Calculated properties

formula  symmetry  system  measured  method  remark  result
Li7NbO6  R3  (11-26)-oriented surface, top layer O, then LiO, from the bulk band edges  -  DFT-r2SCAN  -  E_vac − E_VBM 5.39 eV
stannite Cu2CdSnSe4  I-42m  Cu vacancy  -  r²SCAN with HSE06 band edges  -  charge-state transition level (-/0) referenced to the VBM 0.04 eV; charge-state transition level (-/0) under the CBM 0.57 eV
Ca6HfO8  Fm-3m  interstitial Ca, in the growth that favours it most  -  r²SCAN with HSE06 band edges  further charges may be stable  E_form at the VBM (q = +2) -8.21 eV
NZP-type calcium titanium phosphate  -  neutral Ca vacancy (VCa), calcium chemical potential at its upper limit  -  DFT-r2SCAN  -  formation energy before relaxation 11.64 eV; total magnetic moment change ΔM 2 Bohr magnetons
monoclinic zirconia  P2_1/c  Ge-Ga pair (GeZr–GaZr)  -  DFT-HSE06  the host may rearrange around Ga_Zr–Ge_Zr(+1)  net magnetic moment of the defect with charge +1 2 Bohr magnetons
Mg2NiTa2O8  C2/c  (110)-oriented surface, top layer O, then O  -  r²SCAN+U  -  perpendicular relaxation of the outermost oxygen atoms away from the slab's central plane 0.03 Å
C2H4CuN8O2  P-1  (010)-oriented surface, top layer NH, then N  -  r²SCAN+rVV10  -  filled surface-state level above Ev 0.12 eV; mean of the two principal surface stresses (tension positive) -0.1 N/m
zinc-blende ZnS  -  Pt_i diffusion, neutral  -  DFT-r2SCAN  this method missed its lab check  energy barrier for migration in three dimensions 1.05 eV
Ga2GeSe  I-42d  Ge on the Ga site (GeGa)  -  r²SCAN with HSE06 band edges  -  N_unpaired (q = +1) 0.00; N_unpaired (q = 0) 1
germanium dioxide (GeO2)  Pna2_1  (100)-oriented surface, top layer O, then Ge, O and O  -  DFT-r2SCAN  -  surface energy γ 1.24 J/m^2
MoFe2P12  Pbcn  P-site Ge (GeP), on the 8d position, fractional coordinates 0.17, 0.02, 0.8  -  r²SCAN with HSE06 band edges  -  charge-state transition level (-/0) referenced to the VBM 0.04 eV; charge-state transition level (-/0) under the CBM 0.59 eV
Sr0.767Ba0.233S3  P-42_1m  random solid solution  -  DFT-HSE06  -  conduction band edge near k = (0, 0, 0.13) relative to the VBM 2.58 eV
Ag2CdSnSe2S2  Fmm2  (101) surface, ending in S over CdSn, from the bulk band edges  -  r²SCAN+rVV10  -  electron affinity χ 6.60 eV
Li4Ca(BO3)2  Pnnm  Si on B's site  -  r²SCAN with HSE06 band edges  -  zero-phonon line for hole capture in charge state 0 3.50 eV; E_rel (h⁺ capture at q = 0) 1.79 eV; avg. phonon energy (h⁺ capture at q = 0) 67 meV; Huang–Rhys factor S (lower bound, hole capture, q = 0) 26.8; classical activation energy for non-radiative capture of a hole by the defect with charge 0 0.40 eV; vertical emission energy for radiative hole capture by the 0 state 1.70 eV
PbS  Pnma  (011) surface, ending in Pb over S, from the bulk band edges  PbS (Fm-3m): electron affinity 4.6 eV (300 K)  r²SCAN+rVV10  -  electron affinity χ 3.39 eV
NiC2O4  P21/c  (011) surface, ending in O over O and C  -  r²SCAN+U  -  surface energy γ 0.35 J/m^2